First-principles data

Formula & Symmetry & Theory & Formation enthalpy [eV atom⁻¹] & lab value \\
\hline
SrCa2N2 & P-3m1 & r2SCAN & -0.83 & - \\
AgRbTe & No. 129 & HSE06+D3 & -0.73 & - \\
LaCo3Pt2 & P6/mmm & r2SCAN & -0.34 & - \\
V15OsB16 & Pmm2 & r2SCAN & -0.87 & - \\
Mg2RhSnSbO8 & C2 & HSE06 & -1.82 & - \\
Sn$_9$Pd$_6$Zr$_5$ & No. 52 & r2SCAN & -0.66 & - \\
CoCuO$_2$ & No. 12 & r2SCAN & -0.91 & - \\
Sc$_2$N & No. 166 & r2SCAN & -1.42 & - \\
Cd$_4$Ca$_7$Sb$_4$Te$_5$ & No. 164 & r2SCAN+rVV10 & -1.24 & - \\
Nb$_4$CuNa$_3$O$_{12}$ & No. 148 & r2SCAN & -2.57 & - \\
Y$_3$SbO$_6$ & No. 73 & HSE06 & -2.99 & - \\
TiSi$_{15}$C$_{16}$ & No. 217 & r2SCAN & -0.27 & - \\
Lu5MgAl5SiO18 & P-1 & r2SCAN & -3.47 & - \\
In$_5$Pr$_{12}$As$_9$ & No. 157 & r2SCAN+rVV10 & -1.41 & - \\
MoN & No. 62 & r2SCAN & -0.52 & MoN (phase not stated): formation enthalpy -70 kJ/mol \\
Ru$_2$ThP$_2$ & No. 62 & r2SCAN & -1.14 & - \\
CoAc$_2$O$_4$ & No. 139 & r2SCAN & -2.87 & - \\
Ti4Ge2C3 & P-3m1 & r2SCAN & -0.76 & - \\
MgBiTeI$_3$ & No. 156 & r2SCAN+rVV10 & -0.81 & - \\
RhSiP & No. 31 & r2SCAN & -0.57 & - \\
Hg$_2$Cu$_2$Nb & No. 139 & r2SCAN & 0.16 & - \\
CaHf3O7 & R-3m & r2SCAN & -3.60 & - \\
Os$_2$CaGe$_2$ & No. 139 & PBEsol & -0.23 & - \\
RhPtSb2 & P-3m1 & OFR2 & -0.45 & - \\